r2SCAN meta-GGA predicts that a Ga atom (bonded to 4 O at 1.81 to 1.88 Å) in a-InGaZnO4 model prepared by cooling at 3 K/ps (defect-free, melt-quenched sample 1) (remark: such values missed their lab check; a learned potential made the glass) has a gallium-71 quadrupolar coupling C_Q of -12.6 MHz and an electric-field-gradient (EFG) asymmetry η of 0.30.